Simulation summary

formula & space group & system & functional & remark & result & measured \\
\hline
RbBaAsSe$_{4}$ & Pnma & - & r2SCAN+rVV10 & - & crystal density 4.46 g/cc; energy relative to competing phases 1 meV/atom; cohesive energy per atom 3.56 eV per atom & - \\
ZnMoN$_{2}$ & P6$_{3}$/mmc & - & r²SCAN & - & formation energy from the elements -0.4 eV per atom & - \\
PdPtBe$_{4}$ & F$\bar{4}$3m & spin-orbit: if heavy & the Boltzmann equation for a metal (on r2SCAN's electron-phonon coupling, with PBEsol's spin-orbit correction) & - & phonon contribution to the electrical resistivity at 300 K 16.15 μΩ·cm; lowest principal value of ρ$_{e}$-ph at 300 K from r2SCAN with any correction for spin-orbit interaction 16.15 μΩ·cm; resistivity along the most resistive direction divided by that along the least resistive (r²SCAN, any spin-orbit correction included) 1.00; electronic mean free path ℓ at T = 300 K from r²SCAN, with any spin–orbit coupling correction included 5.7 nm; τ$_{Drude}$ (300 K, r2SCAN, SOC-corrected where applicable) 6.4 fs; line resistivity at 8 nm linewidth and 300 K (square cross-section, r2SCAN with any spin-orbit coupling correction) 26.9 μΩ·cm & - \\
ScAlF6 & P312 & - & r²SCAN & - & r2SCAN electronic dielectric constant 2.21 & - \\
V2B3 & Cmcm & - & r²SCAN & - & electrical resistivity at 300 K 13 μΩ·cm & - \\
Cu2SnSe2Br2 & R-3m & - & r²SCAN & - & compression modulus 26 GPa & - \\
PbBi$_{6}$O$_{12}$ & P1 & - & r²SCAN & - & crystal density 9.39 g/cc; energy relative to competing phases 41 meV/atom; cohesive energy per atom 3.81 eV per atom & - \\
HfO2 & Pbcn & compare: structure & GGA-PBEsol & - & E$_{g}$ (PBEsol) 4.69 eV & HfO2 (phase not stated): band gap 5.68 eV (approximate value) \\
Os$_{2}$ZrSn & Fm$\bar{3}$m & temperature: 300 & r²SCAN & - & lattice thermal conductivity along the c axis at 300 K (BTE, r2SCAN) 23.28 W/(m·K) & - \\
(100) Ba$_{3}$Ti$_{2}$O$_{7}$ surface & Fmm2 & - & r²SCAN & - & E$_{surf}$ 0.4 J m⁻² & - \\
TlAuS & Cmcm & - & r²SCAN & - & formation energy from the elements -0.3 eV per atom & - \\
Cd$_{2}$PI & Pna2$_{1}$ & - & Boltzmann equation in the hybrid HSE06 & - & avg. phonon linewidth/frequency (300 K, BTE, HSE06) 10.50 % & - \\
(100) NbS$_{2}$ surface & C2/m & - & r2SCAN+rVV10 & - & E$_{surf}$ 0.2 J m⁻² & - \\
Pb2CdMn2Se3Br4 & C2/m & - & r2SCAN+U+rVV10 & - & crystal density 6.27 g/cc; energy relative to competing phases 32 meV/atom & - \\
Zn$_{2}$SnN$_{3}$ & Cmc2$_{1}$ & - & r2SCAN+rVV10 & - & magnetic moment per atom 0.0 μB per atom & - \\
La3BiO3 & C2/c & - & r²SCAN & - & magnetic moment per atom 0.0 μB per atom & - \\
LiLuPt$_{3}$Be$_{13}$ & P3m1 & temperature: 300 & HSE & - & lattice thermal cond. κ$_{latt}$ ∥ c (T = 300 K, HSE06, Boltzmann eq.) 3.91 W/(m·K) & - \\
Mg$_{4}$NiO$_{5}$ & I4/mmm & temperature: 300 & Boltzmann equation in r2SCAN+U & without scattering by spins & κ$_{l}$,avg at T = 300 K from r²SCAN+U 31.0 W/(m·K); lowest directional κ$_{L}$ at 300 K (r2SCAN+U, phonon BTE) 23.79 W/(m·K); ratio of κ$_{ph}$ along the most conductive direction to that along the least conductive (300 K, Boltzmann equation, r²SCAN+U) 1.45 & - \\
Hf4AsN4Cl2 & R-3m & gap: HSE06, wavelength: 248, period: 100, width: 30, height: 150 & r2SCAN+rVV10, with independent particles & - & film RI at 248 nm 2.75; extinction coefficient k of the film at 248 nm 1.37 & - \\
CuZnF$_{4}$ & C2/m & temperature: 300 & Boltzmann equation in PET-MAD, on a structure that the potential relaxed and DFT didn't & - & relative weight of the Wigner coherence term in κ$_{lat}$ at 300 K (BTE with an ML interatomic potential) 7.60 %; relative contribution of four-phonon processes to the scattering of heat-carrying modes at 300 K, from the Boltzmann transport equation with a machine-learned potential 10.2 %; phonon mean free path at 50% cumulative lattice thermal conductivity at 300 K (BTE, machine-learning potential) 10.0 nm; κ$_{ph}$(300 K) along a from Boltzmann transport with a machine-learned force field 4.75 W/(m·K); phononic thermal conductivity κ$_{ph}$ parallel to the crystallographic b axis at 300 K from the BTE with a machine learning potential (MLP) 6.02 W/(m·K); c-axis phonon thermal conductivity κ$_{ph}$ at T = 300 K (Boltzmann transport equation, MLFF) 5.92 W/(m·K) & - \\
CsHo$_{2}$Te$_{3}$ & P$\bar{6}$m2 & - & r²SCAN & 4f moments left out; the magnetic order is undecided & magnetic moment per atom 0.0 μB per atom & - \\
(10$\bar{1}$0) 2H-CuScO$_{2}$ surface & - & - & r²SCAN & - & IP 4.9 eV & - \\
Ag3Sn2Ge3P6 & I-43m & - & r2SCAN+rVV10 & - & computed min. direct gap 0.31 eV & - \\
Rb$_{4}$Pt$_{3}$S$_{5}$ & Fmmm & - & r²SCAN & - & compression modulus 32 GPa & - \\
HfTiO$_{4}$ & Pca2$_{1}$ & - & HSE & - & computed min. direct gap 4.39 eV; computed band gap with SOC 4.39 eV & HfTiO4 (orthorhombic, Pbcn): optical gap 3.42 eV (nanostructure, nanocrystalline sputtered film, allowed indirect transition, optical transmission) \\
(0001) AgCu$_{2}$Sc$_{3}$TeSe$_{5}$ surface & P31m & - & r²SCAN & may be polar & E$_{surf}$ 0.3 J m⁻² & - \\
Sr$_{4}$CrTiV$_{2}$O$_{12}$ & Cmmm & - & r2SCAN+U & without LO-TO splitting & highest Γ-point phonon frequency 830 cm^-1 & - \\
K2CuO2 & Immm & temperature: 300 & Boltzmann equation in r2SCAN+U & without scattering by spins & κ$_{l}$,avg (300 K, phonon BTE, r2SCAN+U) 4.99 W/(m·K); smallest eigenvalue of the κ$_{lat}$ tensor (r2SCAN+U, T = 300 K) 1.78 W/(m·K); maximum-to-minimum directional phonon thermal conductivity ratio at 300 K from r²SCAN+U 5.6 & - \\
Be2B2O5 & Cc & - & TASK & - & computed TASK band gap indirectness (E$_{dir}$ − E$_{g}$) 0.02 eV & - \\
CaAl2O4 & P21/c & - & r²SCAN & - & rigidity modulus 49 GPa; E-modulus 124 GPa & - \\
Na8Li(CN2)3(N3)3 & P4/mmm & (221) surface & r²SCAN & may be polar & E$_{surf}$ 0.5 J m⁻² & - \\
(110) HfZrAlSi surface & Amm2 & - & GGA-PBEsol & - & E$_{surf}$ 1.9 J m⁻² & - \\